| compound | method | remark | nearest-neighbour distance to Pd at the preferred adsorption site [angstrom] | height above the topmost atom of the clean surface at the most stable adsorption site [angstrom] | q_Bader at the most stable adsorption site [e] | absolute Hirshfeld spin moment of the adatom at its most stable site [Bohr magnetons] | hcp−fcc hollow-site energy difference [eV] |
|---|---|---|---|---|---|---|---|
| a single V adatom on Pd(111) | PBEsol | functionals disagree on its spin | 2.19 | 1.35 | 1.04 | 0.00 | -0.021 |